HgKSbSr (space group P4̄3m, cubic); r2SCAN; crystal density: 5.485 g/cc; mean nearest-neighbor separation: 3.449 angstrom; cell length a: 8.162 angstrom; avg. NN distance at the Sr site (8 neighbors): 3.464 angstrom